Calculated properties

formula  symmetry  system  theory  result
NbMo₃Se₈  P6̄m2, no. 187  As-for-Se substitution (site 2 of 4), 1 in 24  TPSS  near-Fermi-level density of states (DOS, window half-width ≈ 0.4 eV) 0.348 states/eV per atom
Sc₆Ga₂O  Fm3̄m, no. 225  -  AM05  near-Fermi-level density of states (DOS, window half-width ≈ 0.4 eV) 0.991 states/eV per atom
La8Sn5P  I-4  -  HSE06  near-Fermi-level density of states (DOS, window half-width ≈ 0.4 eV) 0.555 states/eV per atom
Nb2Ni7  C2/m  -  optB88-vdW  near-Fermi-level density of states (DOS, window half-width ≈ 0.4 eV) 0.883 states/eV per atom
YRuGa3  Pm-3m  -  r2SCAN  near-Fermi-level density of states (DOS, window half-width ≈ 0.4 eV) 0.395 states/eV per atom
Zr₃AgZn₂  P4/mmm, no. 123  vanadium-for-Zr substitution (13-fold site), 1 in 12  r2SCAN  near-Fermi-level density of states (DOS, window half-width ≈ 0.4 eV) 0.807 states/eV per atom; spin polarization near EF 2.51 %; maximum spin magnetic moment on a single atom 2.244 Bohr magnetons
Fe₄Co₂SnSi  P4̄m2, no. 115  Ru-for-Fe substitution (13-fold site), 1 in 16  r2SCAN+rVV10  near-Fermi-level density of states (DOS, window half-width ≈ 0.4 eV) 0.595 states/eV per atom; spin polarization near EF -32.08 %; total spin moment per cell 46.4 Bohr magnetons; maximum spin magnetic moment on a single atom 3.009 Bohr magnetons
CaY₂Rh₉  C2/m, no. 12  neutral C interstitial defect, 36-atom cell  r2SCAN  near-Fermi-level density of states (DOS, window half-width ≈ 0.4 eV) 0.873 states/eV per atom